Simulation summary

Q: What does r2SCAN give for Cu substituting for Al at the coincidence interface of Al-terminated θ-CuAl2(001) with Ti(0001) (substituting on the most compressed Al site, one antisite atom per 1.08 nm², matched at 3:15 surface cells, rotated by 15°, Ti strained by 0.1% and -3.6%) (remark: not checked against measurements; an idealized interface, with no sites tried inside the Ti; the partner has distorted; may not be fully relaxed; the host has moments that may be an artifact; the interface was relaxed in a higher electronic state)?
A: The E_seg vs. substitutional solute in bulk CuAl₂ (E_seg < 0: segregation favored) is -0.37 eV.

Task: estimate the r2SCAN result for P_Cu at the (211) twin boundary in θ-CuAl₂ (one Cu atom replaced by solute per 0.74 nm² of GB, 0.5 Å from the boundary plane) (remark: not checked against measurements).
Answer: E_seg vs. substitutional solute in bulk CuAl₂ (E_seg < 0: segregation favored) -0.15 eV